Simulation summary

a-In-Zn-O (cation ratio In:Zn = 2:1), O atom (bonded to 2 In and 2 Zn at 1.96 to 2.28 Å), quenched, defect-free, sample ID 6 | HSE06 on r2SCAN geometries (remark: such values missed their lab check; a learned potential made the glass) | quadrupole coupling C_Q of ¹⁷O: 4.22 MHz
amorphous In-Ga-Zn-O (In:Ga:Zn = 1:4:1), O atom (bonded to 2 In and 1 Ga; 3.94 Å from the defect) at interstitial H (charge +1; as a hydroxyl; nearest metals Ga at 2.2 Å, Zn at 2.4 Å, Ga at 2.7 Å, In at 2.8 Å and In at 2.9 Å) | HSE06 on r2SCAN geometries (remark: such values missed their lab check; a learned potential made the glass) | quadrupole coupling C_Q of ¹⁷O: 6.20 MHz